crystal; space group; method; result
Zn12W11TeO48; C2; r²SCANh; "calculated SOC-corrected band gap 4.16 eV; density 7.83 g cm⁻³; ΔE vs. competing phases -2 meV per atom"
trigonal Ba7CaTa32O88; P312; DFT-HSE06; calculated SOC-corrected band gap 4.80 eV
monoclinic La11Y12SbO24(O2)12; Cm; DFT-HSE06; calculated SOC-corrected band gap 4.48 eV
trigonal SrLa9Sn2O18; P-3; DFT-HSE06; "calculated SOC-corrected band gap 3.32 eV; density 5.92 g cm⁻³; ΔE vs. competing phases 36 meV per atom"